First-principles data

Formula  Space group  Case  Method  Remark  log10 of the equilibrium concentration of dissolved P in atoms per host atom at 100 °C  log10 of the equilibrium concentration of dissolved P in atoms per host atom at 400 °C  log10 of the equilibrium concentration of dissolved P in atoms per host atom at 800 °C
CoSi  P2$_1$3  phosphorus interstitial (P$_\text{i}$), P_Si plus the kicked-out Si atom, p_PH$_3$ = p_H$_2$ = 1 bar, competing compounds not considered  r²SCAN  not checked against measurements  -78.4  -43.1  -26.6
CoAl  Pm$\bar{3}$m  phosphorus interstitial (P$_\text{i}$), P2 partial pressure of 1 bar, provided no compound precipitates  r2SCAN+rVV10 on rescaled r2SCAN geometries  not checked against measurements; run without spin, though r2SCAN would give the crystal moments; the small cell strains the interstitial, raising its energy  -75.7  -43.8  -28.9